Computed values

Calculations on a sheet of SnPt2O6 (C2/m) (1 layer) with r2SCAN+D3(BJ)-ATM yield an IP of 7.33 eV. Calculations on the (010) surface of Ag2SiTe3 (Cmc21) (7.6 Å film) with HSE06 hybrid DFT yield an IP of 5.67 eV. With MACE-MPA-0 (machine-learned potential), we obtain for a zinc dopant on a cobalt site (Zn_Co) in Y2CoPtC (P4/mmm) (1 in 6) a substitutional energy of 1.15 eV. With PBEsol+D3(BJ), we obtain for a gallium dopant on a nitrogen site (Ga_N) in silver tetracyanoborate (P-43m) (1 in 16) a M_tot per cell of 2 μ_B and a maximum site-projected spin moment of 0.773 μ_B. With rVV10, we obtain for the (110) surface of Ti3CN2 (Cmcm) (8.0 Å film) a DOS within ~0.2 eV of E_F of 0.301 states/eV per atom. Calculations on the (11-20) surface of MgGeSb2 (P3m1) (6.6 Å film) with DFT (PBEsol) yield a DOS within ~0.2 eV of E_F of 0.743 states/eV per atom. Calculations on Au2Ga5 (C2/c) with DFT (PBEsol) yield a lowest zone-center optical phonon frequency (negative if imaginary) of -34.76 cm-1. Calculations on CaInF6(001) (Fm-3m) (17.2 Å film) with HSE06 hybrid DFT (remark: doubtful: it includes the strain energy of another functional's geometry) yield an E_surf of 0.26 J m⁻². With optB86b-vdW, we obtain for Ca2ScPd3 (P4/mmm) (remark: doubtful: it includes the strain energy of another functional's geometry) a heat of formation of -0.77 eV atom⁻¹. Experiment gives undoped Rh2O3 (Rh2O3-I, corundum, R-3c) an optical gap of 1.22 eV (indirect, weak transition near 830 nm, reflectance). With HSE06 hybrid DFT, we obtain for a phosphorus dopant on an oxygen site (P_O) (site 1 of 2) in rhodium sesquioxide (Pbcn) (1 in 24) a calculated largest gap near E_F of 1.354 eV, a calculated electronic gap between occupied and empty levels of 0.358 eV, a M_tot per cell of 1 μ_B and a maximum site-projected spin moment of 0.156 μ_B. With DD-r2SCANH, we obtain for orthorhombic potassium niobium oxide a calculated largest gap near E_F of 3.920 eV and a calculated electronic gap between occupied and empty levels of 3.920 eV. With r2SCAN+rVV10, we obtain for CuZnGaSe3 (Cm) a calculated direct gap E_g,dir of 0.363 eV. With DFT (PBEsol), we obtain for Cs2RbTaS2Se2 (Fmm2) a V/N of 36.3 Å^3/atom. With PBEsol0, we obtain for Mn2InTaO6 (R3) a calculated largest gap near E_F of 4.269 eV, a calculated electronic gap between occupied and empty levels of 4.269 eV and a maximum site-projected spin moment of 4.365 μ_B. With DFT-LDA, we obtain for HfTaMn2(110) (P4/mmm) (6.5 Å film) a DOS within ~0.2 eV of E_F of 1.187 states/eV per atom, a spin polarisation of the electronic states near the Fermi level of -42.96 % and a maximum site-projected spin moment of 1.550 μ_B. With r2SCAN+rVV10, we obtain for Mo3S3SeTe2 (Cm) a direction-averaged hole mass m_h (harmonic mean) of 1.051 m_0. Calculations on β-sodium gallate(010) (10.8 Å film) with HSE03 yield a conduction band minimum below the vacuum level of 2.86 eV. Calculations on the (11-20) surface of Y4C2Te (R-3m) (9.2 Å film) with HSE06 hybrid DFT (remark: doubtful: it includes the strain energy of another functional's geometry) yield an E_surf of 1.10 J m⁻². With DFT-LDA, we obtain for the (001) surface of NiZnAs (P4/nmm) (16.6 Å film) a DOS within ~0.2 eV of E_F of 0.529 states/eV per atom. Calculations on a (11-20)-oriented slab of titanium monoselenide (about 8 Å thick) with MS1 yield a work function of 3.58 eV. Calculations on a neutral Mo vacancy (site 2 of 5) in WMo11 (Immm) (24-atom cell, W-rich) with PET-OMat-S (machine-learned potential) yield a formation energy E_f of 3.06 eV. With DFT (PBEsol), we obtain for VCo3(311) (Pm-3m) (5.2 Å film) (remark: doubtful) a total magnetic moment per atom of 0.59 μB/atom. With r2SCAN meta-GGA, we obtain for a neutral calcium vacancy defect (Vac_Ca) in calcium silicon nitride (I-42d) (64-atom cell) an average outward displacement of the defect's nearest neighbors of 0.132 angstrom and a maximum change in position of a host atom of 0.538 angstrom. Calculations on a neutral iridium-on-germanium antisite defect (Ir_Ge) in CaIr2SiGe (P4/nmm) (30-atom cell) with r2SCAN meta-GGA yield an average outward displacement of the defect's nearest neighbors of 0.068 angstrom and a maximum change in position of a host atom of 0.076 angstrom. With r2SCAN+SOC, we obtain for YScGa (Pnma) a V/N of 23.7 Å^3/atom. With r2SCAN meta-GGA, we obtain for the (100) surface of Rb2NbO3F (I4mm) (6.0 Å film) a conduction band minimum below the vacuum level of 2.82 eV. Calculations on Ta2TiNb3Pt2 (C2) with SOGGA yield an optical reflectivity at a wavelength of 589 nm of 66.36 %, a RI at 589 nm of 4.042, a k (589 nm) of 4.757, a RI at 193 nm of 1.712 and a k (193 nm) of 2.737. With optB88-vdW, we obtain for Ge7Si3 (I-4m2) a calculated largest gap near E_F of 0.503 eV and a calculated electronic gap between occupied and empty levels of 0.503 eV. Calculations on Ag4B4TeSSe6 (P1) with HSE06 hybrid DFT yield an absorption edge at α = 10 μm⁻¹ of 3.131 eV, an optical reflectivity at a wavelength of 589 nm of 25.58 %, a RI at 589 nm of 3.047, a k (589 nm) of 0.000, a RI at 193 nm of 2.169 and a k (193 nm) of 1.998. With DFT (PBEsol), we obtain for tungsten digermanide(100) (Pnma) (9.5 Å film) a work function of 4.96 eV. Calculations on MgScZnIn (F-43m) with DFT (PBEsol) yield a DOS within ~0.2 eV of E_F of 0.360 states/eV per atom, a mean Fermi speed of 5.343 10⁵ m/s, a polycrystalline shear modulus in the Voigt-Reuss-Hill approximation of 34.27 GPa, a VRH Young's modulus of 87.56 GPa, a C11 of 90.38 GPa and a C12 of 53.16 GPa. Calculations on the (110) surface of Hf4ZrFe5 (P4/mmm) (8.8 Å film) with DFT (PBEsol) yield an E_surf of 2.43 J m⁻².